{"formula": "MoN", "sg": "Pnma", "case": "substitutional Bi on the Mo site", "xc": "optB86b-vdW on r2SCAN geometries", "remark": "not checked against measurements; the perfect host can distort, which makes this less sure", "Bi impurity formation energy, referenced to bulk Bi and bulk Mo [eV]": 5.90}
{"formula": "a-InGaZnO4 cooled at a rate of 3 × 10¹² K/s", "case": "O atom (bonded to 1 In, 1 Ga and 2 Zn; 3.59 Å from the defect) at an O vacancy holding one H (charge -1; as H on metal; the missing O was bonded to 2 Ga and 2 Zn; nearest metals Ga at 1.6 Å, Zn at 1.7 Å, Zn at 2.0 Å, Ga at 2.5 Å and Zn at 3.4 Å)", "xc": "HSE06 on r2SCAN geometries", "remark": "such values missed their lab check; a learned potential made the glass; it may ionize in a larger cell; metals trap two of the electrons, and in HSE06 such forms are almost never as stable as charge +1; the sign means little, as η is near 1", "electric quadrupole coupling constant C_Q of the O-17 nucleus [MHz]": -1.96}